Calculations on RuNi6Pd2 in Immm with PET-OMat-S (machine-learned potential) yield a bulk modulus of 177 GPa.
With PET-OMat-S (machine-learned potential), we obtain for Ta2Nb3Ti2 in R-3m a bulk modulus of 147 GPa.